First-principles data

At the r2SCAN level, Sc3SeO2 in Immm shows a lowest optical-branch frequency at the BZ center (negative for an imaginary mode) of -129.7 1/cm. According to PBEsol, AlGaInAs3 in C2221 has a lowest optical-branch frequency at the BZ center (negative for an imaginary mode) of 54.44 1/cm. At the PET-OMat-S (machine-learned potential) level, CuNiBaSi in P-6m2 shows a lowest optical-branch frequency at the BZ center (negative for an imaginary mode) of 29.00 1/cm. At the r2SCAN level, gallium(III) nitride (GaN) in R3m shows a lowest optical-branch frequency at the BZ center (negative for an imaginary mode) of 90.29 1/cm, a mean κ_lat (T = 300 K) of 163.9 W/mK, a κ_L perpendicular to c at room temperature of 176.9 W/mK and a mean κ_lat of the monoisotopic crystal at room temperature of 221.7 W/mK. Measurements on GaN (P63mc) find a thermal conductivity of 2 W/(cm K) (300 K) and a thermal conductivity of 2 W/(cm K) (single crystal, 1e+18 carriers per cm³, in the basal plane, 298 K, n-type, laser flash). At the r2SCAN level, Pt8Co in I4/mmm (+1.5% biaxial strain in the (001) plane) shows a lowest optical-branch frequency at the BZ center (negative for an imaginary mode) of 78.21 1/cm. According to PET-OMat-S (machine-learned potential), MoTiGeC3 in P3m1 has a lowest optical-branch frequency at the BZ center (negative for an imaginary mode) of 53.09 1/cm. At the PET-OMat-S (machine-learned potential) level, BiCa4Te2Br in I4/mmm shows a lowest optical-branch frequency at the BZ center (negative for an imaginary mode) of 48.70 1/cm. At the HSE06 level, Al3InLa in I4mm shows a lowest optical-branch frequency at the BZ center (negative for an imaginary mode) of 61.44 1/cm. At the MACE-MPA-0 (machine-learned potential) level, Ba2SnGe in Amm2 (+2.25% biaxial strain in the (001) plane, other dimensions held) shows a lowest optical-branch frequency at the BZ center (negative for an imaginary mode) of 55.56 1/cm. According to r2SCAN, GaIn2Cd3P3Se3 in Cm has a lowest optical-branch frequency at the BZ center (negative for an imaginary mode) of 45.30 1/cm. According to r2SCAN, MgGeP2O8 in C2/m (-1% uniaxial strain along [001]) has a lowest optical-branch frequency at the BZ center (negative for an imaginary mode) of 167.0 1/cm, an average electronic part of the relative permittivity of 2.918 and an isotropically averaged refractive index n(λ → ∞) of 1.708. According to HSE06, CsRb3S2 in P-4m2 has a lowest optical-branch frequency at the BZ center (negative for an imaginary mode) of 40.84 1/cm.